DFT results

crystal  space group  system  functional  remark  result
antipolar o-ZrO2 (100) film (Pbca, freestanding, 6 cation layers thick)  -  hkl for a 10.1 × 5.3 × 5.1 Å cell, ε_biax = -3%, bare  r2SCAN+rVV10  not checked against measurements; it may have no barrier to the lower form; only metastable; the k-mesh can miss a band edge  electron affinity (from the bulk band edge, face with the higher vacuum level) 3.64 eV; electron affinity (from the bulk band edge, face with the lower vacuum level) 3.61 eV
H-capped Si0.5Ge0.5(100)-(2×1) surface (one H per dimer atom) to which 1.6 O per nm² have been added  -  recoil ejection of SiHO from the surface, outward-normal kick to the whole SiHO group incl. shared ligands, 2 Si-Ge and 1 O-Si bonds to the surface, Si 1.36 Å below the highest atom, 1.22 nm² cell, 0 K, one trajectory, 10.34 eV recoil  r2SCAN molecular dynamics  -  gain in potential energy (at 8.19 fs) 1.73 eV; gain in potential energy (at 17.11 fs) 4.06 eV; gain in potential energy (at 29.11 fs) 5.93 eV; gain in potential energy (at 42.61 fs) 6.52 eV; gain in potential energy (at 57.61 fs) 6.79 eV; gain in potential energy (at 74.11 fs) 7.01 eV
non-crystalline Ga-Zn oxide of metal composition Ga:Zn = 1:1  -  Ga atom (bonded to 4 O; 2.79 Å from the defect) at an O vacancy (charge +2; the missing O was bonded to 1 Ga and 2 Zn; nearest metals Zn at 2.5 Å, Zn at 2.5 Å, Ga at 2.8 Å, Ga at 3.1 Å and Ga at 3.4 Å)  r²SCAN  not checked against measurements; a learned potential made the glass; includes a lasting rearrangement of the glass; without the cell's charged background, about 0.2 eV higher per unit of positive charge; with the core hole its sign may differ  initial-state Ga 1s binding-energy shift (relative to its element's mean in the defect-free film) 0.52 eV; initial-state Ga 1s binding-energy shift (relative to the same atom without the defect) 0.34 eV
ordered In0.25Al0.75P  P-43m, cubic  Ag_In center, atomically ordered alloy  r2SCAN with HSE06 band edges + a polaron self-interaction correction  less sure for a partly filled d or f shell; may be too deep; the host's gap may be too narrow  transition level above valence band (-1/-2) 1.41 eV; transition level below conduction band (-1/-2) 0.99 eV
Hf  P63/mmc  Fe migration by the interstitial mechanism  RPBE on r2SCAN geometries  not checked against measurements; activation energies built on it missed their lab check  migration barrier (along [001]) 0.19 eV; migration barrier (in all three dimensions) 0.39 eV
AA-stacked parallel bilayer of GaS (AbbA AbbA)  -  with -2% biaxial strain applied, stacking notation starts at the bottom, capitals mark anions  LDA  not checked against measurements  energy relative to AbbA BccB stacking 46.36 meV per unit cell; interlayer spacing between the facing atomic planes 3.712 Å
clean (111) surface of palladium  -  C atom (bonded to H and 2 C, and to Pd of the surface; one of 3 alike) of intact adsorbed pyridine, adsorbed at a surface density of 0.95 × 10¹⁴ per cm²  r2SCAN+rVV10  -  bond length C-H 1.09 Å; bond length C-C 1.44 Å; bond length C-Pd (to the surface) 2.19 Å; height above the adsorbate-free surface's top heavy atom 2.1 Å
Ru(0001) surface with a 1/4 ML p(2×2) oxygen adlayer in hcp hollow sites  -  surface Ru atom (bonded to 9 Ru, and to O of the adsorbate; 1.2 Å below the adsorbate-free surface's top heavy atom) beside intact adsorbed SOCl2, adsorbed at a surface density of 0.99 × 10¹⁴ per cm²  r2SCAN on r2SCAN+rVV10 geometries  at best metastable, as a reacted form is lower  Bader charge of Ru (ground state) 0.14 e; Bader charge of Ru (with the core hole, counting its charge) -0.15 e